DFT results

| compound | space group | system | method | remark | result |
|---|---|---|---|---|---|
| In<sub>2</sub>O<sub>3</sub> in the amorphous state | - | In atom (bonded to 6 O; 3.96 Å from the defect) at interstitial H (charge +1; as a hydroxyl; nearest metals In at 2.6 Å, In at 2.6 Å, In at 2.6 Å, In at 2.7 Å and In at 2.8 Å) | r2SCAN meta-GGA | such values missed their lab check, which had only other elements; a learned potential made the glass | ¹¹⁵In nuclear quadrupole coupling constant (C_Q) 180 MHz; asymmetry parameter of the nuclear quadrupole interaction 0.25 |
| ruthenium | #225 | under a constant hydrostatic pressure of 8 GPa, in tension along [111], other stresses relaxed, stress and strain counted from the hydrostatic state | r2SCAN meta-GGA | past the first instability in r2SCAN | ΔV/V<sub>0</sub> at 5% tensile strain 3.2 %; ΔV/V<sub>0</sub> at 7.5% tensile strain 5.0 %; ΔV/V<sub>0</sub> at 10% tensile strain 6.8 %; ΔV/V<sub>0</sub> at 12.5% tensile strain 8.4 %; ΔV/V<sub>0</sub> at 15% tensile strain 10.1 %; ΔV/V<sub>0</sub> at 17.5% tensile strain 11.8 % |
| amorphous mixed oxide of indium, gallium and zinc in the atomic proportions 2:1:3 | - | In atom (bonded to 5 O; to 6 O without the defect; 2.32 Å from the defect) at an O vacancy (charge +2; the missing O was bonded to 2 In and 2 Zn; nearest metals Zn at 2.1 Å, In at 2.3 Å, In at 2.3 Å, Zn at 2.4 Å and Zn at 3.5 Å) | r2SCAN meta-GGA | not checked against measurements; a learned potential made the glass; without the cell's charged background, about 0.2 eV higher per unit of positive charge; with the core hole its sign may differ | initial-state In 1s binding energy relative to the average for indium in the defect-free film 0.01 eV; initial-state In 1s core-level shift (CLS) from the same atom's binding energy in the pristine structure 0.40 eV |
| 4H-SiC | P63mc | Cl on C's site next to Mg on Si's site, in its lowest form at each charge | DD-r²SCAN | not checked against measurements | defect relaxation volume for q = 0 16.7 Å^3; rate of change of formation energy with (001) in-plane biaxial tensile strain at charge 0 -444 meV/%; strain sensitivity of the defect formation energy under [100] uniaxial tensile stress, signed minimum over orientations (q = 0) -225 meV/%; strain derivative of the defect formation energy for uniaxial stress along [100] (tensile strain positive), charge state 0, maximum over defect orientations -148 meV/% |
| gas-phase oxidative addition WCp2 + GeH4 → WH(GeH3)Cp2 | - | - | ωB97M-V//ωB97X-D3(BJ) | spin-contaminated | Eckart tunnelling correction κ at 100 °C for the highest transition state in the singlet channel 1; Eckart tunnelling correction κ at 200 °C for the highest transition state in the singlet channel 1; Eckart tunnelling correction κ at 300 °C for the highest transition state in the singlet channel 1; Eckart tunnelling correction κ at 400 °C for the highest transition state in the singlet channel 1 |
| vapor-phase silylation Rh(acac)(1,5-cod) + SiHCl<sub>3</sub> → Rh(SiCl<sub>3</sub>)(1,5-cod) + Hacac | - | Hacac: acetylacetone (enol), acac: acetylacetonate, cod: 1,5-cyclooctadiene | ωB97X-D3(BJ) | - | new H–O bond length in the second product 1.01 Å; Mayer bond index for the H-O bond formed in the second product 0.86 |
| amorphous mixed oxide of indium, gallium and zinc in the atomic proportions 10:1:1 | - | In atom (with a share of the trapped electrons; neighbours O at 2.04, 2.17, 2.27, 2.39 and 2.56 Å; nearest metal Ga at 2.90 Å; 1.94 Å from the defect) at an O vacancy (charge 0; the missing O was bonded to 3 In and 1 Ga; nearest metals Ga at 1.7 Å, In at 1.9 Å, In at 2.4 Å, In at 2.9 Å and In at 3.5 Å) | HSE06 on r²SCAN geometries | such values missed their lab check, which had only other elements; a learned potential made the glass | ¹¹⁵In nuclear quadrupole coupling constant (C_Q) -311 MHz; asymmetry parameter of the nuclear quadrupole interaction 0.34 |
| wurtzite-type ZnO with sodium substituted on 25% and indium on 25% of the cation sites | - | stress-free, one quasi-random Zn24Na12In12O48 cell, lowest unconstrained path found for polarization reversal in 48 formula units | r²SCAN+rVV10 | - | volume per cation site at the transition state 25.26 Å^3; c/a ratio at the transition state 1.269; computed E<sub>g</sub> (at the transition state) 0.5 eV |